formula, space group, method, minimum Mn–N interatomic distance [angstrom], minimum Hf–N interatomic distance [angstrom], minimum Sr–N interatomic distance [angstrom]
Hf2 Mn1 N4 Sr1, Cmcm, r2SCAN meta-GGA, 1.95, 2.10, 2.55